Computed values

Calculations on GeMn6Si in P4/mmm with r²SCAN yield a compression modulus of 139 GPa.